ordered Hf0.5Ti0.5Si2 (110) [F222, no. 22], 4.2 Å film by r2SCAN -> density of states within about 0.2 eV of the Fermi level 0.362 states/eV per atom
MoO6RbTe (11-20) [P312, no. 149], 5.3 Å film by PBEsol (remark: doubtful: the cell's symmetry or starting geometry may have kept it from a lower structure) -> density of states within about 0.2 eV of the Fermi level 0.035 states/eV per atom
In5La4Y (110) [P4/mmm, no. 123], 10.8 Å film by r2SCAN+D3(BJ)+SOC -> density of states within about 0.2 eV of the Fermi level 0.727 states/eV per atom
Y3AlSe2 [Immm], (001) surface, 19.0 Å film by r2SCAN+rVV10 -> density of states within about 0.2 eV of the Fermi level 0.234 states/eV per atom
Ni5Ru4V4 (100) [I4/m, no. 87], 13.8 Å film by PBEsol -> density of states within about 0.2 eV of the Fermi level 1.011 states/eV per atom
PPdSr [P-6m2, no. 187] by LDA -> density of states within about 0.2 eV of the Fermi level 0.485 states/eV per atom, mean Fermi velocity 5.648 10⁵ m/s
HfNb5Ta4 [P4/mmm, no. 123] by r2SCAN -> density of states within about 0.2 eV of the Fermi level 1.407 states/eV per atom
NbTi [P4/nmm, no. 129] by OFR2 -> density of states within about 0.2 eV of the Fermi level 1.659 states/eV per atom, mean Fermi velocity 3.257 10⁵ m/s